AgCr$_7$N$_{16}$ in Amm2 was studied in DFT-r2SCAN, where its maximum atomic magnetic moment μ$_{max}$ equals 2.11 μB, its magnetic polarization J equals 0.15 T and its absolute spin polarisation at the Fermi level equals 19 %.